According to DFT-PBEsol, NbRu4Mo5 [No. 123] has a V/N of 15.0 Å³ per atom.
According to SCAN, InB2 [No. 191] has a V/N of 11.5 Å³ per atom.
At the DFT-r2SCAN level, InGaPSb [P2221] (+1% biaxial strain in the (001) plane) shows a V/N of 27.4 Å³ per atom.
According to PET-MAD-S 1.6+D3(BJ) (machine-learned potential), C3H12InN [R3m] (at 3 GPa) has a V/N of 8.7 Å³ per atom.